DFT results

[r²SCAN] Ti3Lu gate electrode on amorphous HfO2 (remark: a learned potential made the glass; this method failed a lab check: effective work function on HfO₂): effective work function = 3.35 eV
[r²SCAN] Na deposited on BeTe(001): interface energy = -1.80 J/m²
[r2SCAN+rVV10] palmierite-type Sr3V2O8(01-12) on a cubic Si(100) substrate, fit 2: work of separation = 0.989 J/m², shortest distance across = 1.70 Å, interface dipole = -2.05 eV
[r2SCAN+rVV10] P63/mmc Be(10-10) on R-3m NaN3(01-12) (remark: this method failed a lab check: work of separation): work of separation = 0.615 J/m²
[HSE06 with r2SCAN's spin-orbit shift] PtSeS on WSTe (remark: unreliable, as it has next to no gap): calculated lower sheet's gap = 1.65 eV, calculated upper sheet's gap = 2.11 eV
[r²SCAN] Cs1 Cu2 Sc3 Se6 (space group C2/m, no. 12): bulk modulus = 47 GPa
[r2SCAN+rVV10] tetragonal PbTiO3(210) on a tetragonal MgSiAs2(001) substrate: work of separation = 1.34 J/m², shortest distance across = 1.88 Å, interface dipole = -0.854 eV
[HSE06 + spin-orbit coupling] Ge/Ga0.8125In0.1875As heterojunction, (110) orientation, at the in-plane lattice constant of Ge (remark: this method failed a lab check: barrier for electrons): electron barrier from the first layer into the second = -0.122 eV
[r2SCAN+rVV10] cubic Mg2Sn(110) on an orthorhombic Ag2SiO3(001) substrate: work of separation = 2.55 J/m², shortest distance across = 1.98 Å, interface dipole = -0.141 eV
[r2SCAN+rVV10] Fm-3m Ag(100) on P-4m2 HgCdTe2(001) [zincblende (100)]: shortest distance across = 2.76 Å, interface dipole = -0.193 eV
[r2SCAN+rVV10] Im-3m Na(100) on Pm-3m NbRh3(100): work of separation = 1.61 J/m², shortest distance across = 2.83 Å, contact potential = -1.98 eV
[r2SCAN+rVV10 with HSE06 band edges] P4/mmm CoPt(001) on P42/mnm MnF2(100) (remark: this method failed a lab check: a barrier's change between two metals on one substrate): electron barrier = 2.69 eV, hole barrier = 2.13 eV
[r²SCAN] Hf2 N1 Zn1 (space group Cmcm, no. 63), (011) facet: surface energy = 2.03 J/m2
[r²SCAN] NaCl-type MgSe: shear modulus = 47 GPa, Young's modulus = 113 GPa
[HSE06 + spin-orbit coupling] Ga0.75In0.25As/In0.25Al0.1875Ga0.5625As heterojunction, (001) orientation, at the in-plane lattice constant of GaAs: electron barrier from the first layer into the second = 0.210 eV, hole barrier from the first layer into the second = 0.105 eV, calculated first layer's gap = 0.950 eV, calculated second layer's gap = 1.26 eV
[r2SCAN+rVV10 with HSE06 band edges] 2D heterostructure YOI/MoTe2 (remark: this method failed a lab check: barrier for holes): hole barrier from the lower sheet into the upper = 1.83 eV